DFT results

Compound & Symmetry & Method & Volume per atom [Å3/atom] \\
\hline
UPuRuPd & F-43m & r2SCAN & 17.4 \\